Calculated properties

Formula; Symmetry; Theory; Remark; K0 [GPa]; observed
fluorite TiO₂; Fm3̄m; vdW-DF-cx; -; 264; TiO2 (rutile, P42/mnm): bulk modulus = 215.5 GPa (adiabatic, ultrasonic)
WZrS4; P-3m1; GFN1-xTB (tight binding); doubtful: it relaxed to a cell whose proportions differ from the given one's by over 8%; 58; -